First-principles data

## bare Ge(100), with buckled dimers (p(2×2)), O atom (bonded to H and C, and to Ge of the surface) of intact adsorbed iPrOH, coverage 0.78 per nm²
r2SCAN on r2SCAN+rVV10 geometries results
Bader charge on O in the ground state: -1.18 e
Bader charge on O in the core-hole state, including the charge of the hole: -0.78 e
Bader electron gain ΔN of the adsorbate in response to core ionization (overestimates the transferred charge): 0.26

## Fe (Im-3m), 1/2⟨111⟩ edge dislocation, Burgers vector 1/2⟨111⟩, line along ⟨112⟩, glide plane (110), dipole array with cores 22 Å apart
RPBE results
remark: not checked against measurements
minimum relative change in atomic Voronoi volume at the dislocation core, relative to bulk: -4.0 %
most positive relative deviation of a core atom's Voronoi cell volume from its bulk value: 16.0 %
width of the edge displacement-difference profile between 25% and 75% of full slip: 5.6 Å

## monoclinic hafnia, chromium dopant on a hafnium site, total magnetization (μB): 2 for q = +2, 1 for q = +1
r2SCAN meta-GGA results
remark: the same atoms are lower as another defect; the spin is unsure; one charge would lose its carrier to a band; such values missed their lab check
ħω_eff, charge state q = +2, along the +2/+1 configuration coordinate: 22 meV
Franck–Condon relaxation energy in charge state +1 after a vertical transition from charge state +2: 0.89 eV
dimensionless Huang–Rhys coupling constant S for the defect relaxing in charge state +1 from its charge +2 geometry: 24
ħω_eff, charge state q = +1, along the +2/+1 configuration coordinate: 29 meV
PL band width W(0 K) for electron capture by the +2 state: 0.48 eV

## reaction (Cp)* → CHCHCHCHCH* on Co/Si-terminated CoSi(100)
harmonic transition-state theory on RPBE//rev-vdW-DF2 results
remark: the barrier may be too low, as DFT didn't follow the whole path
log₁₀ of the forward rate constant k_f (s⁻¹) at 200 °C: 1.4
log₁₀ of the forward rate constant k_f (s⁻¹) at 300 °C: 3.4
log₁₀ of the forward rate constant k_f (s⁻¹) at 400 °C: 4.8
common logarithm of the rate constant of the back reaction in s⁻¹ at 300 °C: 6.7

## aluminum nitride, iron interstitial, neutral charge state, spin moment 2 μ_B, defect density 1×10²⁰ cm⁻³, orientationally averaged
PBEsol (partly with r2SCAN force constants) + T-matrix and Boltzmann transport results
remark: the same calculation in r2SCAN missed its lab check; leaves out scattering by the defect's spin or reorientation
lattice contribution to thermal conductivity at room temperature including boundary scattering with L_b = 20 nm: 26.2 W/mK
lattice contribution to thermal conductivity at room temperature including boundary scattering with L_b = 100 nm: 51.0 W/mK
lattice contribution to thermal conductivity at room temperature including boundary scattering with L_b = 1000 nm: 79.5 W/mK

## gallium nitride, pair made of an arsenic dopant on a nitrogen site and an arsenic dopant on a nitrogen site, charge +2, atom: As with 4 Ga at 2.31 to 2.49 Å and 1 As at 2.55 Å, part of the defect
HSE06 ΔSCF on r2SCAN geometries results
remark: such values missed their lab check
As 3d BE shift referenced to the arsenic-on-gallium defect with charge +2: -3.11 eV

## non-crystalline Ga-Zn oxide of metal composition Ga:Zn = 5:1, O atom (bonded to 3 Ga; 2.40 Å from the defect) at interstitial H (charge -1; as H on metal; nearest metals Ga at 1.5 Å, Ga at 2.0 Å, Ga at 3.2 Å, Zn at 3.3 Å and Ga at 3.6 Å)
r2SCAN meta-GGA results
remark: such values missed their lab check; a learned potential made the glass; usually not the lowest form at this charge; includes a lasting rearrangement of the glass
electric quadrupole coupling constant C_Q of the O-17 nucleus: 5.98 MHz
EFG asymmetry parameter η: 0.24

## amorphous InGaZnO4 of low density (5.24 g/cm³), O atom (bonded to 1 In, 2 Ga and 1 Zn; 3.37 Å from the defect) at interstitial H (charge +1; as a hydroxyl; nearest metals Ga at 2.5 Å, Zn at 2.5 Å, Zn at 2.9 Å, In at 3.1 Å and In at 3.4 Å)
LAK on r2SCAN geometries results
remark: such values missed their lab check; a learned potential made the glass
electric quadrupole coupling constant C_Q of the O-17 nucleus: -0.39 MHz

## clean (11-20) surface of GaN, reaction Zn (adatom) + Ga (top layer) → Zn (top layer) + Ga (adatom) (an adatom's exchange into the top layer), lateral cell area of 1.14 nm²
r2SCAN+rVV10 results
lower bound on the TS imaginary frequency: 79 cm⁻¹

## monoclinic ZrO2 (P21/c), interstitial H next to interstitial O, in its lowest form at each charge
r2SCAN meta-GGA results
remark: not checked against measurements
minimum principal component of the elastic dipole tensor, charge state +1, Fermi level at the valence band maximum (positive for expansion): 0.9 eV
middle eigenvalue of the elastic dipole tensor, charge state +1, E_F at the valence band maximum (positive for lattice expansion): 4.0 eV
largest elastic dipole eigenvalue at charge +1, Fermi energy at the valence-band maximum (positive if the lattice expands): 8.5 eV

## 2H-molybdenum diselenide, silicon interstitial
r2SCAN+rVV10 with HSE06 band edges results
remark: a lower state may be missing; such peaks were too low in GaN
luminescence peak if a centre of charge -2 captures a hole radiatively: 0.69 eV

## aqueous Ge(SiH3)(OH)2-SiH3 + H2F3⁻ reaction (Ge–Si cleavage, SiGe cluster model), 3 more waters included explicitly, 1 mol dm⁻³ etchant, proceeds directly with no adduct
r2SCAN-D4/SMD//B3LYP-D4 results
remark: this method missed its lab check; ωB97M-V's barriers for Ge and SiGe are far above those from measured etch rates
free energy of activation ΔG_act (25 °C, max. rise from reactants or any prior minimum): 126.6 kJ/mol
decadic logarithm of the Eyring–Polanyi rate per bond in s⁻¹ at 25 °C with etchant at 1 mol dm⁻³: -9.4

## alpha-aluminum oxide, selenium dopant on an oxygen site, charge 0, atom: O with 4 Al at 1.82 to 2.13 Å, 2.7 Å from the defect
HSE06 ΔSCF on r2SCAN geometries results
remark: such values missed their lab check
O 1s core-level binding energy shift from the defect-free crystal: -0.45 eV

## one Pd atom on free-standing monolayer 1H-TaS2 with two S vacancies, one in each face and as close as they can be
r2SCAN+rVV10 on rev-vdW-DF2 geometries results
remark: not checked against measurements; leaving the opening costs more; noisy, as this method makes the sheet falsely magnetic
barrier to cross the sheet from its landing position: 1.27 eV

## vapor-phase oxidative addition (OA) step IrCl(CO)3 + Si2H6 → Ir(SiH3)2Cl(CO)3
ωB97X-D3(BJ) results
q_Hirshfeld(Ir) in the first reactant: 0.00 e
reactive silicon–silicon bond length in the second reactant: 2.33 Å
Mayer bond order of the reactive silicon–silicon bond in reactant 2: 0.95
Hirshfeld atomic charge of Si at the reaction center in reactant 2: 0.2 e

## SiCl2I2* -> SiClI2* + Cl* on RhSi(011) with the MnP structure, Si-terminated, in the b < a < c setting
rev-vdW-DF2 results
remark: this method missed its lab check; a reactant or product has no intact minimum; further bonds break past the saddle
barrier height from the adsorbed reactant to the transition state: 0.25 eV
transition-state energy referenced to the vapour-phase reactant: -0.63 eV

## gas-phase reaction NiMe2(tmeda) → NiMe(tmeda) + Me, tmeda: tetramethylethylenediamine
a collision-limit estimate on CCSD(T)//PBE0-D3(BJ) results
remark: not checked against measurements
log10 of an upper bound on the high-pressure rate constant in s⁻¹ at 200 °C: -4.9
log10 of an upper bound on the high-pressure rate constant in s⁻¹ at 300 °C: -0.6
log10 of an upper bound on the high-pressure rate constant in s⁻¹ at 400 °C: 2.4

## α-cristobalite SiO2(101) with 4.9 single silanols per nm², O atom (in Cl3H2HfO3Si; bonded to Si and Hf) of the adsorbed product of the step Hf-O-H* + SiCl4 → Hf-O-SiCl3* + HCl (earlier: HfCl4 binds at O-H and loses Cl as HCl, then H2O replaces the grafted group's Cl with OH, releasing HCl (three times)), coverage 0.61 per nm²
r2SCAN+rVV10 results
remark: the product may have lower forms
bond distance R(O–Si): 1.60 Å
bond distance R(O–Hf): 1.97 Å
height along the surface normal, measured from the adsorbate-free slab's topmost heavy atom: 2.5 Å

## iridium (Fm-3m, #225), vacancy
RPBE results
remark: the same calculation in r2SCAN missed its lab check on diffusion in compounds, but not in pure metals
formation energy E_f: 1.54 eV

## titanium nitride (Fm-3m, #225), vacancy-mediated migration of platinum, at a N lattice site with a paired N vacancy, rich limits bounded by the pure elements or by spontaneously forming vacancies, no competing compounds included
PBEsol on r2SCAN geometries results
remark: the same calculation in r2SCAN missed its lab check; diffusion in real samples may be far faster
activation energy of diffusion with equilibrium vacancies, Ti-rich: 3.41 eV
activation energy of diffusion with equilibrium vacancies, N-rich: 5.95 eV

## the gas-phase reaction WCl5(OMe2) → WCl5 + Me2O
PBE0-D3(BJ) results
remark: this method missed its lab check; spin-orbit coupling is treated only roughly
bond dissociation enthalpy at 298 K: 69.1 kJ/mol
reaction entropy change at 298 K, 1 bar: 153 J/(mol K)

## added hydrogen atom in amorphous TiSi, energetically most favourable site in one cell, with titanium neighbours 1.84, 1.90, 1.94 and 1.96 Å away, ZPVE omitted
RPBE on rescaled r2SCAN geometries results
remark: not checked against measurements; a learned potential made the glass
energy change per atom on dissolving from H2 gas into the most stable site: -0.34 eV

## Si(111) surface with each topmost Si atom bonded to one H atom, etch step (*Si)3Si• + CHF3(g) → (*Si)3SiF + CHF2(g) (the dangling bond taking F from CHF3), 1.15 nm² slab model
transition-state theory on RPBE//r2SCAN+rVV10 results
remark: r2SCAN+rVV10 missed its lab check on barriers; semilocal DFT tends to lower or remove radicals' barriers
log₁₀[r(1 Torr, 25 °C)/s⁻¹] for reaction from the gas phase (r per free site): -16.4
log₁₀[r(1 Torr, 250 °C)/s⁻¹] for reaction from the gas phase (r per free site): -8.0
log₁₀[r(1 Torr, 600 °C)/s⁻¹] for reaction from the gas phase (r per free site): -3.3

## the reaction IrCp(CO)2* → Ir(cyclo[CCHCHCHCH])(CO)2* + H* on Al/Ir-terminated IrAl(110)
harmonic transition-state theory on r2SCAN+rVV10//rev-vdW-DF2 results
remark: the same calculation in rev-vdW-DF2 missed its lab check on barriers
log₁₀ of the forward rate constant k_f (s⁻¹) at 200 °C: 7.3
log₁₀ of the forward rate constant k_f (s⁻¹) at 300 °C: 8.2
log₁₀ of the forward rate constant k_f (s⁻¹) at 400 °C: 8.9
log₁₀(k_−1/s⁻¹), reverse step, per site with θ = 1 for each reacting adsorbate, T = 300 °C: 3.9
log10 of the reactive uptake coefficient per gas-surface collision at T = 300 °C: 0.0

## gaseous PbF, name: lead monofluoride
ωB97X-D3(BJ) results
r(Pb-F): 2.056 Å

## (Gd, Ga)-codoped ZrO2 in the antipolar Pbca structure (6.25% and 6.25% cation substitution, respectively, with compensating vacancies at 3.12% of O sites), fully relaxed, single Zr28Gd2Ga2O62 SQS
r2SCAN+rVV10 results
remark: not checked against measurements
smallest pseudocubic lattice constant: 5.067 Å
middle pseudocubic lattice parameter: 5.117 Å
maximum pseudocubic lattice parameter: 5.215 Å

## monoclinic (P21/c) ZrO2 with Al on 12.5% of the cation sites, Ti on 6.25% of the cation sites and compensating vacancies on 3.12% of the O sites, stress-free, one quasi-random Zr26Al4Ti2O62 cell
r2SCAN+rVV10 results
tr(ε^S)/3 (static, relative): 20.2
smallest principal component of the clamped static dielectric tensor: 16.8
middle principal static relative permittivity at fixed strain: 19.9
highest principal static k value at fixed strain: 23.9

## polar orthorhombic (Pca21) ZrO2 with Lu on 6.25% of the cation sites and Nb on 6.25% of the cation sites, stress-free, one quasi-random Zr28Lu2Nb2O64 cell
DFT (PBEsol) results
tr(ε^S)/3 (static, relative): 27.0
low-frequency dielectric constant along [100], the long axis, at constant strain: 23.3
static dielectric constant along b at fixed strain: 29.8
static k value along the polar c axis at fixed strain: 28.0

## the reaction CH3OH* → CH3O* + H* on Si-terminated PtSi(011) (axes b < a < c)
optB88-vdW//rev-vdW-DF2 results
remark: not checked against measurements
energy of reaction with all species adsorbed separately: -1.53 eV

## aqueous cleavage of the Si-H bond of Si(SiH3)(CH3)(OH)-H (a cluster model of silicon with carbon) by OH⁻, 3 extra explicit H2O, [etchant] = 1 M, associative alternative to the lowest pathway found
DLPNO-CCSD(T)/CBS//B3LYP-D4 plus ωB97M-V/SMD solvation results
remark: this method missed its lab check
free energy of activation ΔG_act (25 °C, max. rise from reactants or any prior minimum): 65.4 kJ/mol

## adsorbed AlH(CH3)2 on Al/Sc-terminated Al3Sc(111)
detailed balance with unit sticking on optB88-vdW//rev-vdW-DF2 results
remark: the same calculation in rev-vdW-DF2 missed its lab check on binding energies; some starts fell apart, so it may be short-lived
log10 of the thermal desorption rate constant k_des in s⁻¹ at 200 °C: 1.1
log10 of the thermal desorption rate constant k_des in s⁻¹ at 300 °C: 3.9
log10 of the thermal desorption rate constant k_des in s⁻¹ at 400 °C: 5.8

## aqueous Sn(OH)3-OSn(OH)3 + HF2⁻ reaction (Sn–O cleavage, SnO2 cluster model), 3 additional explicit water molecules, 1 M etchant, pathway in which the metal first binds the incoming group
ωB97M-V/SMD//B3LYP-D4 results
remark: this method missed its lab check; the change with temperature is unreliable; the metal has fewer neighbors than in many solids, so may react far more easily than its film; the metal may hold too few waters; ωB97M-V's barriers on metals are below measured ones; forms with a further bridge, which can be much lower, were left out
free energy of activation ΔG_act (80 °C, max. rise from reactants or any prior minimum): 43.6 kJ/mol
decadic logarithm of the Eyring–Polanyi rate per bond in s⁻¹ at 80 °C with etchant at 1 mol dm⁻³: 6.4